Compound; Case; Method; Remark; Result
Si–O cleavage reaction Si(CH3)2(OH)–OSi(OH)3 + HF2⁻ + NH4⁺ in water (cluster model of low-κ OSG); 3 additional explicit water molecules, 1 M preassociated etchant, associative pathway; r²SCAN-D4/SMD//B3LYP-D4; this method missed its lab check; "overall free-energy barrier ΔG‡ (25 °C, largest climb from the reactants or any earlier minimum) 67.4 kJ mol⁻¹; log10 k (Eyring, per bond, k in s⁻¹, 25 °C, 1 M preassociated etchant) 1.0"
the aqueous cleavage of the Si-O bond of SiH2(OSiH3)-OSiH3 (a cluster model of hydrogen silsesquioxane) by F⁻; 3 further explicit waters, etchant at 1 mol/L, associative path; LC-ωPBE-D3(BJ)/SMD//B3LYP-D4; "this method missed its lab check; rough, as its top isn't a saddle"; "overall free-energy barrier ΔG‡ (25 °C, largest climb from the reactants or any earlier minimum) 74.5 kJ mol⁻¹; lg(k/s⁻¹) per bond from Eyring theory at 25 °C and c(etchant) = 1 mol/L -0.3"